DFT results

the gas-phase dissociation GaBr2I⁺ → GaBr2 + I⁺; ωB97M-V//ωB97X-D3(BJ) (remark: not checked against measurements); dissociation energy at 0 K 3.27 eV
Ni1 Si1 in Pnma, #62, interstitial B; r2SCAN (remark: not checked against measurements); defect formation energy relative to the lowest-energy B site at the Ni-rich limit where a native defect becomes spontaneous 1.93 eV; defect formation energy relative to the lowest-energy B site at the Si-rich limit where a native defect becomes spontaneous 1.07 eV; defect formation energy relative to the lowest-energy B site, with chemical potentials halfway between their extremes 0.87 eV
α-Al2O3 in R-3c, La on Al's site, charge +2, spin 1, about C1 symmetry, nucleus: Al with 6 O at 1.78 to 2.07 Å, 2.0 Å from the atom with the most spin, mean of 2 alike; PBEsol on HSE06 geometries (remark: the isotropic part lacks core polarization); isotropic component of the aluminum-27 hyperfine interaction -5.65 MHz; axial part b of the aluminum-27 hyperfine interaction (A∥ = A_iso + 2b) -0.29 MHz
amorphous Si3N4 with 4.3 NH2 and 4.3 NH per nm², reaction N-H* + HfCl4 → N-HfCl3* + HCl at a full inhibitor layer of butylamine (bound by BuNH2 → C4H11N*; 1.7 per nm²), less one molecule per cell,, 1.16 nm² cell; ωB97M-V//r2SCAN+rVV10 (remark: not checked against measurements; its edge-sharing tetrahedra may be unusually reactive; one patch of a glass that a learned potential made; the slab has a lower form); overall reaction energy, separated reactants to separated products -1.19 eV
amorphous InGaZnO4 of low density (4.75 g/cm³), O atom (bonded to 2 In and 1 Ga; 2.74 Å from the defect) at an O vacancy holding one H (charge +1; as H on metal; the missing O was bonded to 2 In and 1 Ga; nearest metals Ga at 1.7 Å, In at 2.0 Å, In at 2.4 Å, Ga at 3.3 Å and Zn at 3.8 Å); r2SCAN (remark: not checked against measurements; a learned potential made the glass; without the cell's charged background, about 0.2 eV higher per unit of positive charge; with the core hole its sign may differ); initial-state O 1s core-level binding energy shift relative to the O average in the defect-free film 0.15 eV; initial-state chemical shift of the O 1s XPS binding energy from the same atom's defect-free value 0.32 eV
aqueous-phase [Cr(NH3)5(H2O)]3+, quartet state, octahedral geometry; B3LYP-D4/C-PCM with 12 explicit outer waters; average Cr–N distance for coordinated ammonia 2.082 Å; mean chromium–oxygen distance for inner-sphere water ligands 2.020 Å; number of solute–outer water hydrogen bonds with the solute as donor 9; number of H-bonds accepted by the solute from the outer waters 0.00
elementary step TiCl4* + SiI3* → TiCl3* + SiClI3* on Si-terminated C54-TiSi2(111); rev-vdW-DF2 (remark: this method puts whole depositions too far uphill); reaction energy with each species adsorbed separately 0.90 eV
Al1 Rh1 in Pm-3m, #221, randomly distributed H interstitials, 6.1 defects per 100 lattice sites, static lattice, directionally averaged; r2SCAN + Kubo-Greenwood on PBEsol geometries (remark: not checked against measurements); residual electrical resistivity 26.2 uOhm cm; residual resistivity per unit defect concentration 4.3 μΩ cm per % of sites
Si in Fd-3m, #227, substitutional Ga on the Si site at the (111) extrinsic stacking fault, 0 charge state, dopant plus its carrier as at high doping levels, with respect to its bulk site; HSE06 on r2SCAN geometries (VASP) (remark: not checked against measurements; the cell has little or no gap); site energy at 1.2 Å from the fault center (cubic stacking) -0.077 eV; segregation energy in a hexagonally stacked layer 2.0 Å from the fault centre -0.094 eV
gas-phase reaction Ru(CO)4(N2) → Ru(CO)3(N2) + CO; ωB97M-V//PBE0-D3(BJ) (remark: this method missed its lab check); bond dissociation energy at 298 K (as an enthalpy) 108.1 kJ mol⁻¹; reaction Gibbs energy, Δ_rG, at T = 298 K and p = 1 bar 60 kJ mol⁻¹; reaction Gibbs energy, Δ_rG, at T = 500 K and p = 1 bar 26 kJ mol⁻¹; reaction Gibbs energy, Δ_rG, at T = 700 K and p = 1 bar -7 kJ mol⁻¹
non-polar orthorhombic (Pbcn) HfO2 with N on 9.38% of the anion sites and compensating vacancies on 4.69% of the O sites, stress-free, Hf32O55N6 cell; PBEsol (remark: not checked against measurements); E − E_Pca2_1 155.8 meV per formula unit
MoF6 on α-cristobalite SiO2(101) with 2.4 trimethylsiloxy and 2.4 OH groups per nm², non-dissociative adsorption, θ = 0.61 nm⁻²; r2SCAN+rVV10 (remark: one of several forms of this termination); net Bader charge of the adsorbate -0.08 e; VL shift upon adsorption 0.10 eV
vacancy-compensated Sc-doped ZnO in the layered hexagonal phase, kept flat, with 4.17% Sc and 2.08% vacancies per cation site, fully relaxed, single Zn45Sc2O48 SQS; LDA; unit-cell edge length a 3.381 Å; unit-cell edge c 4.416 Å
bare Ru(0001), isopropoxodimethylaluminium adsorbed on a full inhibitor layer of butanethiol (bound by BuSH → C4H9S* + ½ H2; 5.7 per nm²), less one molecule per cell,, 1.57 nm² cell; transition-state theory on rev-vdW-DF2//r2SCAN+rVV10 (remark: not checked against measurements; with estimated vibrations); log10 k_des (k_des in s⁻¹) for desorption of the intact molecule at 150 °C 12.9
clean (100) surface of TiN, reaction Ru(EtCp)(dmpd) → Ru(dmpd)* + EtCp* (Ru(EtCp)(dmpd) = (2,4-dimethylpentadienyl)(ethylcyclopentadienyl)ruthenium) at a full inhibitor layer of ethanol (bound by EtOH → C2H5O* + ½ H2; 6.7 per nm²), 1.78 nm² supercell, gas pressure 10 Pa; transition-state theory on rev-vdW-DF2//r2SCAN+rVV10 (remark: not checked against measurements; a surface atom is drawn up, over an unknown barrier; from a constrained structure, not a true saddle; with estimated vibrations); k_B T² d ln k/dT for the reaction from the adsorbed state at 250 °C 6.62 eV; log10 k_fwd (k_fwd in s⁻¹, adsorbed reactant) at 250 °C -49.9; log10 of the reaction probability per impingement at T = 250 °C -65.2
zinc-blende GeSi in F-43m, S on Ge's site, ordered model, charge +1, 1 unpaired electron; r2SCAN (remark: rough, as its electronic state depends on the k-points; its structure depends on the supercell's size); radial distance R of the 2 nearest Si atoms from S 2.34 Å; stretching force constant between sulfur and each of its 2 nearest silicon atoms 2.9 eV/Å²; S–Si distance (3rd nearest Si atom) 2.34 Å; S–Si stretching force constant for the 3rd nearest Si atom 3.1 eV/Å²; interatomic distance r(S–Si) to the 4th closest Si atom 2.93 Å; S–Si stretching force constant for the 4th nearest Si atom 0.5 eV/Å²
monoclinic ZrO2, Os-on-Zr substitution, total magnetization (μB): 1 for q = -3, 0 for q = -4, metastable minimum for q = -4; r2SCAN (remark: one charge is never the lowest (negative U); it has rearranged away from the named sites; one charge would lose its carrier to a band; this method missed its lab check); transition level ε(−3/−4) measured from the VBM 4.29 eV; transition level ε(−3/−4) measured down from the CBM -0.14 eV
fluorinated wurtzite ZnO(10-10), with 11.9 F per nm², ligand transfer F* + Sn(acac)2 → acac* + SnF(acac), which hands acac to a top Zn atom (originally bonded to 4 F and 1 O), 1.34 nm² cell; r2SCAN+rVV10 (remark: the surface is metastable, as it has a lower form); ΔZPE of adsorption before reaction 0 eV
AlMe3 adsorbed on bare monoclinic HfO2(-111), non-dissociative adsorption, θ = 0.76 nm⁻²; r2SCAN+rVV10 (remark: not checked against measurements; counts from the monomer, though the vapour can be largely dimers); E_ads (negative for stable adsorption) -2.38 eV
MoO(OH)(ads) → MoO(ads) + OH(ads) on Mo3Si(110) with Si termination; optB88-vdW//rev-vdW-DF2 (remark: this method puts whole depositions too far uphill); reaction energy with each species adsorbed separately 0.47 eV
Al12 Mo1 in Im-3, #204, r2SCAN lattice parameters and atomic positions; r2SCAN + Boltzmann transport with a constant mean free path (remark: this method missed its lab check); Hall carrier density at 295 K from the absolute value of the average Hall coefficient 1.20 ×10²² cm⁻³; Hall mobility at 295 K divided by the mean free path in nm 2.38 cm2/V·s
Mo1 Pt1 in Pmma, #51, lattice constants ordered as b < a < c; RPBE + Boltzmann transport with electron-phonon scattering (remark: the same calculation in r2SCAN missed its lab check on Hall coefficients for a constant mean free path; so anisotropic that a polycrystal's value can lie far from the mean); initial slope dρ_H/dB of the ordinary Hall resistivity for B ∥ a at 295 K (negative if electron-like) 5.04 ×10⁻¹⁰ m³/C; weak-field ordinary Hall coefficient at 295 K with the magnetic field along the b axis 6.46 ×10⁻¹⁰ m³/C; low-field ordinary R_H (295 K, H ∥ c) 2.54 ×10⁻¹⁰ m³/C; ordinary ⟨R_H⟩ (295 K, B → 0, orientation average) 4.68 ×10⁻¹⁰ m³/C; Hall mobility μ_H limited by electron-phonon scattering (T = 295 K, from orientationally averaged quantities) 20 cm2/V·s
Ge(100)-(2×1) surface made up of H–Ge–Ge–OH dimers with all OH groups on one side of the row, loss peak (mostly the O-H stretch of OH bonded to Ge) in the infrared difference spectrum (after less before, reacting groups only, field normal to the surface, 20 cm-1 line width) of the step O-H* + Hf(NMe2)4 → O-Hf(NMe2)3* + HNMe2, cell area 1.3 nm²; r2SCAN+rVV10 (remark: the product may have lower forms); harmonic wavenumber 3761 cm^-1
In-Ga-Zn oxide (amorphous, 1:4:1 metal atomic ratio), O atom (neighbours Ga at 1.86 Å (which has 4 O), Ga at 2.02 Å (6 O), Ga at 2.13 Å (5 O), Ga at 2.20 Å (4 O); 2.82 Å from the defect) at an O vacancy holding two H (charge 0; as two H on metals; the missing O was bonded to 1 In and 2 Ga; nearest metals Ga at 2.1 Å, Ga at 2.4 Å, In at 2.5 Å, Ga at 2.9 Å and Ga at 3.3 Å); r2SCAN (remark: such values missed their lab check; a learned potential made the glass; the sign means little, as η is near 1); electric quadrupole coupling constant C_Q of the O-17 nucleus -3.43 MHz; η_Q 0.99
gas-phase reaction MoF4Cl → MoF3Cl + F; a collision-limit estimate on ωB97M-V//PBE0-D3(BJ) (remark: not checked against measurements); maximum possible log10 k∞ at 200 °C, k∞ in s⁻¹ -23.3; maximum possible log10 k∞ at 300 °C, k∞ in s⁻¹ -16.2; maximum possible log10 k∞ at 400 °C, k∞ in s⁻¹ -11.2
La1 Rh1 Sn1 in P-62m, #189, r2SCAN lattice parameters and atomic positions; LAK + Boltzmann transport with a constant mean free path (remark: the same calculation in r2SCAN missed its lab check); initial slope dρ_H/dB of the ordinary Hall resistivity for B ∥ a at 295 K (negative if electron-like) -0.331 ×10⁻¹⁰ m³/C; low-field ordinary R_H (295 K, H ∥ c) 6.08 ×10⁻¹⁰ m³/C; ordinary ⟨R_H⟩ (295 K, B → 0, orientation average) 1.81 ×10⁻¹⁰ m³/C
migration of the H atom deeper into Ir at its (111) surface, the most weakly bound atom of an adsorbed layer of 10.3 H atoms/nm² (6 per cell), with the others left on the surface, from its most stable site on the surface to that up to 2.15 Å deep, no tunneling; BEEF-vdW + harmonic transition-state theory on rescaled rev-vdW-DF2 geometries and vibrations (remark: not checked against measurements; a lower route may have been missed; the saddle leads to a state with another adatom moved); log10 k (k in s⁻¹) at 200 °C -1.8; log10 k (k in s⁻¹) at 300 °C 0.8; log10 k (k in s⁻¹) at 400 °C 2.6
single O atom on a pristine freestanding 1H-MoS2 monolayer; transition-state theory on r2SCAN+rVV10 (remark: not checked against measurements; bonds of the sheet break open; rough, by a factor of ten or more; no tunnelling); log_10[k(25 °C)/s⁻¹] for crossing the sheet-penetration barrier from the site where it lands -45.9; log10 of the prefactor for crossing the barrier through the sheet in s⁻¹ (from where it lands, 25 °C) 12.6; log_10[k(400 °C)/s⁻¹] for crossing the sheet-penetration barrier from the site where it lands -13.4; log10 of the prefactor for crossing the barrier through the sheet in s⁻¹ (from where it lands, 400 °C) 12.5
gaseous MoF5(OH)⁻, doublet, anion of: pentafluoro(hydroxo)molybdenum; ωB97X-D3(BJ); zero-point energy E_ZP 0.664 eV; lowest harmonic frequency 110 cm^-1; highest harmonic vibrational frequency 3838 cm^-1
In- and Ta-codoped o-HfO2 (Pca2₁), In at 12.5% and Ta at 12.5% of the cation sublattice, zero stress, single Hf24In4Ta4O64 SQS, lowest-energy unconstrained switching path found, 32 f.u. reversed; HSE06 on r2SCAN+rVV10 geometries (remark: the saddle is unconfirmed); calculated bandgap energy (at the transition state) 5.59 eV
Ru on Se's site in free-standing monolayer 2H-WSe2; rev-vdW-DF2 (remark: not checked against measurements); formation energy when neutral (from hcp Ru and solid Se) 4.70 eV
polar orthorhombic (Pca21) ZrO2 with Lu on 6.25% of the cation sites and Ta on 6.25% of the cation sites, stress-free, one quasi-random Zr28Lu2Ta2O64 cell, single domain, axis 1 the long one and 3 along the polarization as counted from fluorite; r2SCAN+rVV10 (remark: not checked against measurements); stiffness matrix element C44 87 GPa; stiffness matrix element C55 89 GPa; stiffness matrix element C66 125 GPa